Simulation summary

According to r2SCAN meta-GGA, a (100)-oriented surface of CaSi₂B₂O₈ [No. 2] (outermost layer O, subsurface SiO) has a filled surface-state level above E_v of 0.24 eV, a bulk CBM minus lowest unoccupied surface-state energy of 0.20 eV and an isotropic surface stress f (tensile positive) of -0.4 N/m.
According to r2SCAN meta-GGA, a (0001)-oriented surface of Na₂Nb₂(P₂O₇)₃ [No. 176] (outermost layer a half layer of Na, subsurface Nb) has a filled surface-state level above E_v of 0.49 eV, a bulk CBM minus lowest unoccupied surface-state energy of 0.74 eV and an isotropic surface stress f (tensile positive) of -0.5 N/m.
According to r2SCAN meta-GGA, a (111)-oriented surface of YSc₃O₆ [No. 206] (outermost layer 3 O, subsurface 6 O) has a filled surface-state level above E_v of 0.36 eV and an isotropic surface stress f (tensile positive) of 1.6 N/m.
At the r²SCAN+U level, the (010) surface of SrFe(PO4)F2 [P21/c] (ending in O over Sr) shows a filled surface-state level above E_v of 0.28 eV and an isotropic surface stress f (tensile positive) of -0.2 N/m.
At the r2SCAN meta-GGA level, a (001)-oriented surface of Rb₂Pb₄O₇ [No. 2] (outermost layer Pb, subsurface Pb and O) shows a filled surface-state level above E_v of 0.71 eV and an isotropic surface stress f (tensile positive) of -0.2 N/m.
According to r2SCAN meta-GGA, the (210) surface of GaAl3P4 [P-43m] (ending in half a plane of GaAl over 2 P) has a filled surface-state level above E_v of 0.23 eV, a bulk CBM minus lowest unoccupied surface-state energy of 0.29 eV and an isotropic surface stress f (tensile positive) of 1.6 N/m.
According to r2SCAN meta-GGA, a (101̄1)-oriented surface of alpha-hexacelsian (barium aluminum silicate) (outermost layer AlO, subsurface O) has a filled surface-state level above E_v of 1.25 eV and an isotropic surface stress f (tensile positive) of 1.3 N/m.
At the r2SCAN meta-GGA level, a (112̄2)-oriented surface of SrSnTeO₆ [No. 149] (outermost layer O, subsurface O) shows a filled surface-state level above E_v of 0.88 eV, a bulk CBM minus lowest unoccupied surface-state energy of 0.13 eV and an isotropic surface stress f (tensile positive) of 0.5 N/m.
According to r2SCAN meta-GGA, a (101̄2)-oriented surface of CaPdTeO₆ [No. 163] (outermost layer 2 O, subsurface 2 O and PdTe) has a filled surface-state level above E_v of 1.33 eV, a bulk CBM minus lowest unoccupied surface-state energy of 0.27 eV and an isotropic surface stress f (tensile positive) of 0.7 N/m.
According to r²SCAN+U, the (010) surface of Sr2SnVO6 [P21/c] (ending in O over O and Sr2SnVO2) has a filled surface-state level above E_v of 0.25 eV and an isotropic surface stress f (tensile positive) of -0.1 N/m.
According to r2SCAN meta-GGA, the (10-1) surface of Na3GaF6 [P21/c] (ending in F over F) has a filled surface-state level above E_v of 0.33 eV, a bulk CBM minus lowest unoccupied surface-state energy of 0.22 eV and an isotropic surface stress f (tensile positive) of 0.1 N/m.
At the r2SCAN meta-GGA level, a (010)-oriented surface of alpha-dimagnesium diphosphate (outermost layer Mg, subsurface Mg and 2 O) shows a filled surface-state level above E_v of 0.22 eV, a bulk CBM minus lowest unoccupied surface-state energy of 0.71 eV and an isotropic surface stress f (tensile positive) of 1.0 N/m.